Simulation summary

## aqueous species Pd(C2H3N3)(OH)(H2O)2⁺, square planar, singlet, ligand bound by 1 ring N, protonated at ring N; ligand, in any protonation state: 1,2,4-triazole
ωB97M-V/SMD//B3LYP-D4 with no outer waters results
Pd-N(ring) bond order (Wiberg): 0.43
palladium–hydroxo Wiberg bond order (WBO): 0.55
WBI(Pd–OH₂): 0.24